Relaxed structures from a DFT study of Co substituting for Ti at the coincidence interface of C54 TiSi2(001) with Ti-terminated TiN(111)

They can include metastable forms and reference structures, such as a clean host or a free molecule. Learned potentials proposed many of the starting structures, and made any amorphous part.

A periodic cell (CoN57Si84Ti117, net moment 0.9 μB), relaxed in r2SCAN with the first 59 atoms held:
259
Lattice="11.873 4.1324 0 2.3153 12.3972 0 -0.4881 -0.3071 22.7451" pbc="T T T"
N 1.489 0.721 18.71
N 5.993 2.881 18.668
N 3.136 3.07 18.7
N 7.623 5.269 18.695
N 4.684 5.479 18.718
N 9.222 7.666 18.739
N 3.45 8.088 18.72
N 10.833 10.036 18.676
N 7.937 10.29 18.726
N 2.166 10.709 18.737
N 12.441 12.46 18.709
N 9.554 12.662 18.678
N 6.671 12.865 18.701
N 11.152 15.067 18.676
N 10.489 5.062 18.759
N 1.853 5.725 18.753
N 12.097 7.457 18.769
N 6.315 7.886 18.763
N 5.061 10.464 18.775
Ti 6.109 4.567 19.762
Ti 10.93 11.698 19.77
Ti 0.026 -0.016 19.913
Ti 4.564 2.109 19.883
Ti 1.655 2.391 19.912
Ti 8.968 4.285 19.94
Ti 7.717 6.919 19.888
Ti 4.81 7.104 19.927
Ti 12.232 9.164 19.925
Ti 9.324 9.356 19.869
Ti 3.497 9.743 19.923
Ti 8.077 11.992 19.931
Ti 5.141 12.143 19.874
Ti 12.467 14.15 19.894
Ti 9.672 14.332 19.906
Ti 3.227 4.673 19.955
Ti 10.572 6.721 20.025
Ti 1.941 7.447 19.95
Ti 6.492 9.552 20.028
Si 1.203 1.204 22.134
Si 3.486 2.709 22.093
Si 8.522 5.519 22.101
Si 6.182 6.657 22.086
Si 1.659 9.376 22.079
Si 10.833 9.557 22.088
Si 8.543 10.79 22.101
Si 3.856 11.013 22.117
Si 8.488 13.602 22.071
Si 10.798 15.091 22.109
Si 3.765 5.577 22.229
Si 1.316 6.602 22.236
Ti 6.071 3.892 22.257
Ti 1.279 3.96 22.319
Ti 10.782 3.991 22.339
Ti 3.899 8.213 22.34
Ti 8.494 8.15 22.325
Ti 6.212 12.269 22.303
Ti 10.915 12.4 22.256
Si 10.831 6.714 22.496
Si 6.184 9.599 22.482
Ti 5.414 2.237 1.528
Ti 12.552 14.639 1.54
Si 7.856 3.639 1.594
Si 3.073 3.653 1.629
Si 5.362 4.986 1.611
Ti 7.798 6.364 1.619
Si 3.026 9.091 1.646
Ti 10.177 10.499 1.599
Si 3.061 11.876 1.632
Si 7.842 11.851 1.645
Si 12.606 11.902 1.604
Si 5.343 13.248 1.596
Si 10.108 13.243 1.583
Ti 0.702 2.207 1.72
Si 10.125 5.004 1.698
Ti 3.044 6.371 1.687
Si 5.477 7.75 1.711
Si 10.167 7.753 1.725
Si 7.797 9.097 1.716
Si 12.496 9.105 1.685
Ti 5.387 10.518 1.708
Si 5.481 3.611 3.737
Si 10.219 11.91 3.732
Si 7.727 13.252 3.72
Ti 10.148 14.629 3.742
Si 0.652 0.805 3.828
Ti 3.06 2.232 3.754
Si 0.723 3.628 3.799
Si 10.251 3.608 3.782
Si 7.77 4.947 3.781
Si 3.027 4.969 3.794
Ti 5.431 6.337 3.809
Ti 10.186 6.351 3.842
Si 7.836 7.734 3.819
Si 3.083 7.758 3.808
Si 5.396 9.099 3.826
Si 10.156 9.129 3.786
Ti 3.037 10.495 3.805
Ti 7.802 10.505 3.798
Ti 12.556 10.522 3.778
Si 5.439 11.919 3.801
Si 12.493 13.259 3.751
Ti 8.97 12.561 5.842
Si 4.307 1.569 5.863
Si 1.834 2.858 5.906
Si 6.605 2.897 5.888
Ti 4.253 4.289 5.915
Ti 9.007 4.283 5.938
Si 6.675 5.648 5.941
Si 1.893 5.682 5.898
Si 4.199 7.038 5.94
Ti 1.846 8.443 5.923
Ti 11.356 8.416 5.895
Si 4.257 9.799 5.948
Si 9.012 9.783 5.897
Si 6.562 11.153 5.891
Si 11.321 11.197 5.883
Si 11.389 13.972 5.905
Si 11.432 5.664 5.978
Si 8.946 7.011 5.968
Ti 6.614 8.382 5.952
Ti 4.213 12.543 5.954
Si 13.667 15.289 5.991
Si 8.996 11.165 7.945
Si 4.205 2.876 8.038
Ti 1.888 4.255 8.008
Si 1.811 7.037 8.013
Si 11.279 7.075 8.045
Si 6.658 9.826 8.015
Si 11.36 9.818 7.972
Ti 6.573 12.581 7.96
Si 9.03 13.922 7.967
Si 1.928 1.52 8.127
Ti 6.572 4.25 8.1
Si 4.283 5.701 8.078
Si 9.042 5.671 8.105
Si 6.565 6.923 8.123
Ti 4.314 8.386 8.114
Ti 8.974 8.45 8.096
Si 1.941 9.783 8.139
Si 4.191 11.132 8.095
Ti 11.361 12.567 8.082
Si 11.278 15.293 8.098
Ti 11.396 4.291 8.19
Si 7.866 11.947 9.897
Co 7.836 6.175 9.967
Si 12.404 8.963 9.963
Ti 0.531 2.203 10.143
Ti 5.593 2.226 10.085
Ti 2.828 6.198 10.111
Ti 5.502 10.507 10.143
Ti 10.203 10.469 10.103
Ti 12.546 14.767 10.201
Si 7.802 3.719 10.316
Si 4.945 4.807 10.312
Si 5.946 7.808 10.331
Si 5.628 13.258 10.311
Si 2.835 3.447 10.367
Si 10.125 5.056 10.376
Si 9.76 7.702 10.397
Si 3.219 8.759 10.364
Si 7.872 9.505 10.44
Si 3.291 11.794 10.366
Si 12.508 11.982 10.351
Si 10.151 13.106 10.352
Ti 7.721 6.987 12.426
Ti 12.217 9.143 12.428
Ti 8.088 11.919 12.39
Ti 4.449 2.152 12.515
Ti 8.981 4.322 12.534
Ti 6.186 4.53 12.503
Ti 3.282 4.792 12.532
Ti 10.615 6.697 12.527
Ti 4.79 7.171 12.5
Ti 1.987 7.436 12.514
Ti 3.54 9.886 12.536
Ti 5.129 12.144 12.544
Ti 9.69 14.384 12.481
Ti -0.091 0.04 12.568
Ti 1.647 2.388 12.568
Ti 9.346 9.309 12.588
Ti 6.428 9.517 12.565
Ti 10.951 11.746 12.558
Ti 12.55 14.103 12.65
N 6.219 6.235 13.637
N 2.986 1.419 13.731
N 7.495 3.6 13.739
N 4.629 3.827 13.69
N 1.733 4.067 13.681
N 9.094 6.019 13.689
N 3.331 6.448 13.732
N 10.742 8.38 13.703
N 7.827 8.597 13.73
N 4.924 8.827 13.702
N 2.091 9.063 13.742
N 12.348 10.79 13.691
N 9.44 11.003 13.701
N 6.566 11.216 13.686
N 11.039 13.401 13.741
N 8.174 13.6 13.669
N 0.119 1.671 13.754
N 3.651 11.482 13.764
N 12.661 15.792 13.768
Ti 5.977 2.888 14.907
Ti 3.11 3.102 14.945
Ti 7.593 5.298 14.908
Ti 4.737 5.497 14.921
Ti 1.844 5.711 14.918
Ti 12.103 7.464 14.937
Ti 9.214 7.669 14.943
Ti 6.328 7.87 14.94
Ti 10.844 10.055 14.92
Ti 7.939 10.279 14.929
Ti 5.057 10.487 14.947
Ti 9.55 12.667 14.911
Ti 6.676 12.873 14.909
Ti 1.488 0.717 14.961
Ti 10.471 5.069 14.966
Ti 3.453 8.115 14.954
Ti 2.186 10.722 14.975
Ti 12.451 12.443 14.954
Ti 11.166 15.066 14.963
N -0.015 -0.001 16.242
N 4.487 2.149 16.195
N 1.608 2.387 16.23
N 8.98 4.348 16.217
N 6.101 4.555 16.19
N 3.22 4.774 16.206
N 10.605 6.73 16.227
N 7.721 6.947 16.218
N 4.831 7.162 16.218
N 1.956 7.377 16.22
N 12.219 9.121 16.214
N 9.329 9.326 16.211
N 6.445 9.542 16.223
N 3.57 9.77 16.239
N 10.937 11.721 16.2
N 8.051 11.934 16.201
N 5.186 12.157 16.221
N 12.559 14.125 16.229
N 9.667 14.33 16.199
Ti 2.986 1.43 17.49
Ti 0.112 1.663 17.529
Ti 7.488 3.612 17.46
Ti 4.593 3.829 17.467
Ti 1.725 4.05 17.514
Ti 9.102 6.002 17.51
Ti 6.208 6.226 17.475
Ti 3.338 6.427 17.502
Ti 10.722 8.382 17.504
Ti 7.817 8.602 17.516
Ti 4.954 8.829 17.534
Ti 2.057 9.045 17.502
Ti 12.334 10.778 17.477
Ti 9.437 10.983 17.462
Ti 6.563 11.205 17.511
Ti 3.683 11.438 17.501
Ti 11.059 13.395 17.472
Ti 8.183 13.604 17.468
Ti 12.682 15.793 17.521

A periodic cell (CoN57Si84Ti117), relaxed in r2SCAN with the first 59 atoms held:
259
Lattice="11.873 4.1324 0 2.3153 12.3972 0 -0.4881 -0.3071 22.7451" pbc="T T T"
N 1.489 0.721 18.71
N 5.993 2.881 18.668
N 3.136 3.07 18.7
N 7.623 5.269 18.695
N 4.684 5.479 18.718
N 9.222 7.666 18.739
N 3.45 8.088 18.72
N 10.833 10.036 18.676
N 7.937 10.29 18.726
N 2.166 10.709 18.737
N 12.441 12.46 18.709
N 9.554 12.662 18.678
N 6.671 12.865 18.701
N 11.152 15.067 18.676
N 10.489 5.062 18.759
N 1.853 5.725 18.753
N 12.097 7.457 18.769
N 6.315 7.886 18.763
N 5.061 10.464 18.775
Ti 6.109 4.567 19.762
Ti 10.93 11.698 19.77
Ti 0.026 -0.016 19.913
Ti 4.564 2.109 19.883
Ti 1.655 2.391 19.912
Ti 8.968 4.285 19.94
Ti 7.717 6.919 19.888
Ti 4.81 7.104 19.927
Ti 12.232 9.164 19.925
Ti 9.324 9.356 19.869
Ti 3.497 9.743 19.923
Ti 8.077 11.992 19.931
Ti 5.141 12.143 19.874
Ti 12.467 14.15 19.894
Ti 9.672 14.332 19.906
Ti 3.227 4.673 19.955
Ti 10.572 6.721 20.025
Ti 1.941 7.447 19.95
Ti 6.492 9.552 20.028
Si 1.203 1.204 22.134
Si 3.486 2.709 22.093
Si 8.522 5.519 22.101
Si 6.182 6.657 22.086
Si 1.659 9.376 22.079
Si 10.833 9.557 22.088
Si 8.543 10.79 22.101
Si 3.856 11.013 22.117
Si 8.488 13.602 22.071
Si 10.798 15.091 22.109
Si 3.765 5.577 22.229
Si 1.316 6.602 22.236
Ti 6.071 3.892 22.257
Ti 1.279 3.96 22.319
Ti 10.782 3.991 22.339
Ti 3.899 8.213 22.34
Ti 8.494 8.15 22.325
Ti 6.212 12.269 22.303
Ti 10.915 12.4 22.256
Si 10.831 6.714 22.496
Si 6.184 9.599 22.482
Ti 5.406 2.221 1.528
Ti 12.546 14.618 1.516
Si 3.063 3.629 1.628
Si 7.845 3.622 1.586
Si 5.35 4.967 1.609
Ti 7.787 6.351 1.612
Si 3.019 9.065 1.635
Ti 10.168 10.482 1.594
Si 7.831 11.832 1.649
Si 3.054 11.854 1.618
Si 12.593 11.878 1.591
Si 5.337 13.231 1.597
Si 10.097 13.226 1.575
Ti 0.693 2.188 1.714
Si 10.113 4.993 1.67
Ti 3.032 6.346 1.679
Si 5.467 7.73 1.712
Si 10.157 7.743 1.718
Si 7.788 9.085 1.714
Si 12.483 9.082 1.676
Ti 5.378 10.497 1.708
Si 5.465 3.59 3.744
Si 10.242 3.576 3.725
Si 10.197 11.887 3.722
Si 7.707 13.232 3.727
Si 12.485 13.239 3.708
Ti 10.126 14.61 3.73
Si 0.654 0.778 3.805
Ti 3.05 2.206 3.757
Si 0.714 3.602 3.793
Si 3.023 4.937 3.787
Si 7.74 4.934 3.762
Ti 5.422 6.313 3.811
Ti 10.171 6.325 3.806
Si 3.09 7.722 3.788
Si 7.81 7.715 3.806
Si 5.393 9.071 3.826
Si 10.137 9.109 3.782
Ti 3.037 10.464 3.781
Ti 7.79 10.483 3.806
Ti 12.55 10.5 3.756
Si 5.434 11.891 3.806
Ti 9.001 4.225 5.847
Si 11.299 11.148 5.843
Ti 8.947 12.518 5.84
Si 11.358 13.899 5.85
Si 4.293 1.527 5.885
Si 1.818 2.813 5.907
Si 6.572 2.86 5.904
Ti 4.225 4.244 5.926
Si 1.875 5.641 5.871
Si 11.393 5.609 5.917
Si 4.186 6.997 5.94
Si 8.941 7.001 5.906
Ti 1.826 8.387 5.855
Ti 11.342 8.382 5.887
Si 4.243 9.765 5.94
Si 8.995 9.759 5.917
Si 6.537 11.117 5.917
Ti 4.184 12.503 5.941
Si 13.647 15.239 5.916
Si 6.653 5.601 5.962
Ti 6.6 8.348 5.962
Si 9.008 5.594 7.901
Ti 1.889 4.226 7.979
Si 1.823 7.015 7.959
Si 11.339 7.006 7.978
Si 1.937 9.708 8.022
Si 11.364 9.807 7.952
Si 8.962 11.142 7.974
Ti 6.533 12.537 8.008
Ti 11.348 12.511 8.02
Si 9.008 13.861 7.987
Si 11.211 15.232 7.968
Si 1.885 1.474 8.13
Si 4.189 2.84 8.077
Ti 11.359 4.202 8.096
Si 4.287 5.666 8.094
Ti 4.312 8.352 8.102
Ti 8.986 8.386 8.092
Si 6.66 9.791 8.059
Si 4.132 11.091 8.089
Ti 6.608 4.207 8.168
Si 6.609 6.903 8.158
Co 12.436 14.48 9.635
Si 12.379 8.86 9.924
Si 7.831 11.89 9.965
Ti 0.403 2.072 10.125
Ti 5.594 2.157 10.111
Ti 2.728 6.138 10.084
Ti 8.233 6.141 10.116
Ti 10.254 10.538 10.095
Ti 5.378 10.491 10.162
Si 4.915 4.759 10.33
Si 12.615 12.235 10.35
Si 10.331 13.226 10.347
Si 2.765 3.402 10.367
Si 8.001 3.421 10.355
Si 5.999 7.807 10.37
Si 10.122 7.955 10.421
Si 7.927 9.292 10.396
Si 2.67 11.047 10.412
Si 5.548 13.244 10.367
Si 10.354 4.348 10.496
Si 3.582 8.466 10.531
Ti 12.554 14.201 12.344
Ti 12.186 9.121 12.405
Ti 8.102 11.948 12.438
Ti 4.446 2.171 12.523
Ti 6.17 4.528 12.516
Ti 3.261 4.782 12.531
Ti 4.797 7.159 12.531
Ti 1.988 7.432 12.517
Ti 10.976 11.776 12.545
Ti 9.669 14.371 12.536
Ti -0.021 0.037 12.629
Ti 1.637 2.377 12.562
Ti 8.95 4.391 12.604
Ti 10.572 6.683 12.554
Ti 7.673 7.009 12.562
Ti 9.351 9.344 12.594
Ti 6.44 9.538 12.558
Ti 3.575 9.853 12.597
Ti 5.175 12.149 12.602
N 2.988 1.433 13.747
N 4.619 3.836 13.704
N 1.72 4.064 13.682
N 6.207 6.222 13.693
N 3.322 6.449 13.729
N 10.728 8.381 13.72
N 4.95 8.826 13.736
N 2.064 9.086 13.686
N 12.347 10.797 13.67
N 9.456 11.02 13.705
N 6.588 11.226 13.709
N 11.08 13.433 13.696
N 8.17 13.617 13.697
N 12.677 15.812 13.731
N 0.115 1.686 13.771
N 7.488 3.609 13.757
N 9.077 6.035 13.762
N 7.834 8.63 13.765
N 3.679 11.472 13.774
Ti 5.976 2.894 14.925
Ti 3.106 3.105 14.947
Ti 4.721 5.501 14.93
Ti 1.835 5.718 14.915
Ti 12.101 7.467 14.94
Ti 10.847 10.071 14.915
Ti 7.945 10.293 14.947
Ti 12.454 12.481 14.905
Ti 9.561 12.672 14.911
Ti 6.686 12.886 14.932
Ti 11.189 15.071 14.934
Ti 1.488 0.721 14.979
Ti 10.479 5.082 14.983
Ti 7.588 5.296 14.953
Ti 9.213 7.681 14.967
Ti 6.328 7.889 14.972
Ti 3.46 8.108 14.959
Ti 5.064 10.497 14.968
Ti 2.181 10.724 14.951
N -0.014 -0.005 16.246
N 4.484 2.156 16.207
N 1.605 2.393 16.237
N 8.984 4.345 16.224
N 6.094 4.556 16.206
N 3.212 4.778 16.211
N 10.605 6.737 16.239
N 7.72 6.952 16.239
N 4.822 7.168 16.228
N 1.948 7.386 16.206
N 12.218 9.127 16.214
N 9.335 9.338 16.223
N 6.45 9.548 16.241
N 3.566 9.772 16.237
N 10.951 11.732 16.19
N 8.063 11.948 16.208
N 5.189 12.16 16.234
N 12.561 14.129 16.214
N 9.678 14.337 16.194
Ti 2.984 1.431 17.495
Ti 0.113 1.663 17.534
Ti 7.492 3.611 17.467
Ti 4.591 3.83 17.471
Ti 1.723 4.053 17.516
Ti 9.106 6.002 17.519
Ti 6.203 6.228 17.482
Ti 3.333 6.43 17.506
Ti 10.725 8.386 17.509
Ti 7.82 8.605 17.529
Ti 4.95 8.832 17.54
Ti 2.054 9.047 17.493
Ti 12.336 10.783 17.473
Ti 9.441 10.99 17.465
Ti 6.567 11.208 17.517
Ti 3.679 11.438 17.506
Ti 11.063 13.397 17.464
Ti 8.187 13.607 17.474
Ti 12.682 15.791 17.515

A periodic cell (CoN57Si84Ti117, net moment 4.2 μB), relaxed in r2SCAN with the first 59 atoms held:
259
Lattice="11.873 4.1324 0 2.3153 12.3972 0 -0.4881 -0.3071 22.7451" pbc="T T T"
N 1.489 0.721 18.71
N 5.993 2.881 18.668
N 3.136 3.07 18.7
N 7.623 5.269 18.695
N 4.684 5.479 18.718
N 9.222 7.666 18.739
N 3.45 8.088 18.72
N 10.833 10.036 18.676
N 7.937 10.29 18.726
N 2.166 10.709 18.737
N 12.441 12.46 18.709
N 9.554 12.662 18.678
N 6.671 12.865 18.701
N 11.152 15.067 18.676
N 10.489 5.062 18.759
N 1.853 5.725 18.753
N 12.097 7.457 18.769
N 6.315 7.886 18.763
N 5.061 10.464 18.775
Ti 6.109 4.567 19.762
Ti 10.93 11.698 19.77
Ti 0.026 -0.016 19.913
Ti 4.564 2.109 19.883
Ti 1.655 2.391 19.912
Ti 8.968 4.285 19.94
Ti 7.717 6.919 19.888
Ti 4.81 7.104 19.927
Ti 12.232 9.164 19.925
Ti 9.324 9.356 19.869
Ti 3.497 9.743 19.923
Ti 8.077 11.992 19.931
Ti 5.141 12.143 19.874
Ti 12.467 14.15 19.894
Ti 9.672 14.332 19.906
Ti 3.227 4.673 19.955
Ti 10.572 6.721 20.025
Ti 1.941 7.447 19.95
Ti 6.492 9.552 20.028
Si 1.203 1.204 22.134
Si 3.486 2.709 22.093
Si 8.522 5.519 22.101
Si 6.182 6.657 22.086
Si 1.659 9.376 22.079
Si 10.833 9.557 22.088
Si 8.543 10.79 22.101
Si 3.856 11.013 22.117
Si 8.488 13.602 22.071
Si 10.798 15.091 22.109
Si 3.765 5.577 22.229
Si 1.316 6.602 22.236
Ti 6.071 3.892 22.257
Ti 1.279 3.96 22.319
Ti 10.782 3.991 22.339
Ti 3.899 8.213 22.34
Ti 8.494 8.15 22.325
Ti 6.212 12.269 22.303
Ti 10.915 12.4 22.256
Si 10.831 6.714 22.496
Si 6.184 9.599 22.482
Ti 5.413 2.245 1.534
Ti 12.55 14.648 1.54
Si 7.851 3.645 1.6
Si 3.07 3.66 1.634
Si 5.356 4.987 1.613
Ti 7.793 6.371 1.619
Si 3.025 9.097 1.64
Ti 10.174 10.511 1.603
Si 3.057 11.887 1.629
Si 12.603 11.91 1.606
Si 5.342 13.261 1.597
Si 10.107 13.256 1.588
Ti 0.702 2.219 1.72
Si 10.121 5.018 1.692
Ti 3.041 6.374 1.687
Si 5.472 7.758 1.708
Si 10.166 7.764 1.726
Si 7.797 9.105 1.713
Si 12.491 9.113 1.685
Ti 5.385 10.53 1.702
Si 7.84 11.866 1.653
Si 10.197 11.925 3.745
Si 7.708 13.262 3.738
Si 12.471 13.271 3.747
Si 0.64 0.819 3.825
Ti 3.05 2.242 3.765
Si 0.709 3.64 3.801
Si 5.47 3.627 3.753
Si 10.229 3.625 3.778
Si 3.019 4.977 3.806
Si 7.754 4.962 3.788
Ti 5.419 6.348 3.802
Ti 10.174 6.366 3.839
Si 7.822 7.741 3.812
Si 3.066 7.766 3.801
Si 5.382 9.113 3.805
Si 10.136 9.142 3.79
Ti 3.016 10.509 3.79
Ti 7.787 10.514 3.796
Ti 12.538 10.532 3.777
Si 5.427 11.932 3.797
Ti 10.126 14.645 3.762
Si 4.304 1.605 5.895
Si 1.826 2.88 5.915
Si 6.576 2.921 5.938
Ti 4.242 4.293 5.948
Ti 8.995 4.309 5.943
Si 1.869 5.7 5.902
Si 6.655 5.68 5.947
Si 4.187 7.047 5.909
Ti 6.59 8.417 5.925
Ti 11.338 8.43 5.896
Ti 1.832 8.47 5.91
Si 4.236 9.831 5.914
Si 8.991 9.809 5.905
Si 6.549 11.17 5.885
Si 11.303 11.218 5.882
Ti 4.209 12.569 5.947
Ti 8.95 12.588 5.872
Si 11.377 13.995 5.92
Si 11.421 5.681 5.966
Si 8.928 7.03 5.956
Si 13.648 15.327 5.96
Ti 1.896 4.277 8.011
Si 1.774 7.061 8.002
Si 11.283 7.09 8.042
Ti 4.21 8.438 8.024
Si 6.634 9.84 8.006
Si 11.316 9.851 7.966
Si 8.959 11.19 7.971
Ti 6.553 12.579 7.965
Si 9.031 13.949 8.045
Si 1.948 1.569 8.108
Ti 6.577 4.308 8.149
Si 4.22 5.712 8.08
Si 9.018 5.697 8.107
Si 6.524 7.036 8.083
Ti 8.95 8.445 8.096
Si 1.891 9.827 8.114
Si 4.177 11.152 8.069
Ti 11.317 12.583 8.085
Si 11.231 15.308 8.101
Si 4.208 2.898 8.209
Ti 11.4 4.305 8.172
Si 12.415 9.05 9.93
Si 7.834 11.985 9.948
Co 5.568 2.03 9.965
Ti 0.533 2.219 10.134
Ti 2.849 6.295 10.11
Ti 10.144 10.505 10.116
Ti 5.518 10.59 10.122
Ti 7.7 6.203 10.184
Si 5.481 7.943 10.211
Si 2.996 8.925 10.236
Ti 12.498 14.729 10.202
Si 7.68 3.481 10.331
Si 10.092 7.851 10.343
Si 3.273 11.795 10.35
Si 12.463 11.95 10.349
Si 10.114 13.146 10.319
Si 5.674 13.347 10.299
Si 2.744 3.623 10.371
Si 10.148 5.013 10.366
Si 5.144 5.332 10.404
Si 7.824 9.078 10.363
Ti 12.19 9.118 12.397
Ti 8.087 11.906 12.418
Ti 4.482 2.153 12.454
Ti 1.664 2.398 12.549
Ti 8.97 4.316 12.517
Ti 6.186 4.517 12.537
Ti 3.293 4.805 12.537
Ti 10.594 6.667 12.508
Ti 4.848 7.105 12.514
Ti 1.983 7.437 12.517
Ti 6.433 9.497 12.516
Ti 3.568 9.86 12.493
Ti 10.945 11.742 12.545
Ti 5.146 12.148 12.512
Ti 9.7 14.37 12.497
Ti -0.083 0.03 12.558
Ti 7.737 6.966 12.627
Ti 9.34 9.303 12.571
Ti 12.565 14.105 12.655
N 8.175 13.595 13.642
N 3.011 1.428 13.699
N 0.128 1.668 13.731
N 4.63 3.813 13.676
N 1.734 4.067 13.67
N 9.108 5.997 13.746
N 6.229 6.205 13.729
N 3.343 6.454 13.73
N 10.736 8.373 13.704
N 4.938 8.814 13.693
N 2.105 9.058 13.731
N 12.349 10.781 13.675
N 9.443 10.994 13.698
N 6.566 11.206 13.668
N 3.662 11.469 13.734
N 11.048 13.396 13.736
N 7.512 3.596 13.758
N 7.83 8.618 13.766
N 12.67 15.788 13.763
Ti 1.5 0.712 14.94
Ti 5.976 2.873 14.905
Ti 3.12 3.1 14.93
Ti 4.731 5.482 14.935
Ti 1.841 5.704 14.907
Ti 12.108 7.458 14.925
Ti 3.458 8.108 14.946
Ti 10.845 10.061 14.909
Ti 7.94 10.281 14.932
Ti 5.07 10.489 14.925
Ti 12.457 12.443 14.948
Ti 9.553 12.669 14.911
Ti 6.685 12.878 14.895
Ti 10.481 5.061 14.962
Ti 7.603 5.272 14.954
Ti 9.227 7.678 14.966
Ti 6.328 7.889 14.964
Ti 2.203 10.713 14.966
Ti 11.178 15.054 14.965
N -0.002 -0.006 16.235
N 4.486 2.144 16.192
N 1.61 2.381 16.216
N 8.993 4.34 16.227
N 6.098 4.544 16.203
N 3.215 4.769 16.206
N 10.613 6.726 16.229
N 7.725 6.942 16.231
N 4.832 7.158 16.224
N 1.959 7.375 16.215
N 12.219 9.118 16.207
N 9.334 9.329 16.216
N 6.446 9.545 16.229
N 3.579 9.768 16.232
N 10.941 11.718 16.197
N 8.054 11.939 16.2
N 5.189 12.155 16.207
N 12.568 14.121 16.226
N 9.67 14.326 16.199
Ti 2.985 1.429 17.483
Ti 0.117 1.661 17.526
Ti 7.491 3.606 17.464
Ti 4.592 3.824 17.467
Ti 1.726 4.046 17.509
Ti 9.11 6 17.521
Ti 6.207 6.224 17.485
Ti 3.336 6.426 17.502
Ti 10.727 8.382 17.506
Ti 7.819 8.602 17.523
Ti 4.952 8.832 17.534
Ti 2.058 9.045 17.5
Ti 12.338 10.776 17.476
Ti 9.437 10.982 17.462
Ti 6.562 11.207 17.506
Ti 3.685 11.438 17.497
Ti 11.061 13.392 17.47
Ti 8.184 13.603 17.467
Ti 12.685 15.79 17.518
